Computed values

We ran DFT (PBEsol) on orthorhombic ordered In<sub>0.4</sub>Al<sub>0.6</sub>P<sub>0.2</sub>As<sub>0.8</sub> (Imm2) (ε<sub>biax</sub> = +3% in the (001) plane) and found that its maximum distance from Al to its first-shell neighbors is 2.503 angstrom and its lattice strain perpendicular to the (001) planes is -3.382 %.